Calculated properties

tetragonal Hf₃Te₂ in I4/mmm | r2SCAN meta-GGA | resistivity at 300 K (a): 43 μΩ cm | resistivity at 300 K (c): 480 μΩ cm
cubic Mg₅Pt₁₀Si₁₆ in F4̄3m | r2SCAN meta-GGA | highest phonon frequency: 487 cm-1 | mean phonon frequency: 232 cm-1 | Debye temperature of the mean phonon frequency: 446 K | widest phonon gap: 44 cm-1 | zero point energy: 43.2 meV/atom | isochoric specific heat at 298 K: 0.271 J/(g K)